Calculated properties

Within RPBE//rev-vdW-DF2, the reaction Ir(EtCp)(chd)* + O* → Ir(cyclo[CH2CHCHCHCHCH])(EtCp)* + OH* on Ir(100) (chd: 1,3-cyclohexadiene) (remark: an adsorbed state has a lower form, perhaps behind a barrier; a lower path, on which other bonds change too, may exist) is found to have a transition-state energy relative to the separately adsorbed reactants of 1.55 eV.